free-standing wurtzite (P6_3mc) GaN(11$\bar{2}$0) slab with 10 cation layers, with 3 H2O taken up on each face per 29 Å² cell
functional: r²SCAN+rVV10
remark: not checked against measurements; sensitive to the arrangement of H
absolute value of the vacuum-level discontinuity across the film: 0.00 eV
ΔIP vs. bare film (bulk VBM reference, mean of both surfaces): -0.39 eV

isolated GeO$_{2}$(110) slab of 4 cation planes built from the α-PbO$_{2}$-like Pbcn phase, indexed on a 4.3 × 5.3 × 4.8 Å cell, with 3 H2O taken up on each face per 33 Å² cell
functional: PBEsol on r²SCAN+rVV10 geometries
remark: not checked against measurements; some molecules are loosely bound and turn easily; sensitive to the arrangement of H
absolute value of the vacuum-level discontinuity across the film: 0.01 eV

freestanding (101)-oriented tetragonal Hf$_{0.5}$Zr$_{0.5}$O$_{2}$ (P42/nmc) thin film with a thickness of 2 cation layers, indexed on a 3.6 × 3.6 × 5.2 Å cell, Hf and Zr in alternate planes, with 4 × (O replaced by 2 F) on each face per 45 Å² cell
functional: PBEsol on r²SCAN+rVV10 geometries
remark: not checked against measurements; the film left that phase as it relaxed, and what it became depends on the search
absolute value of the vacuum-level discontinuity across the film: 0.04 eV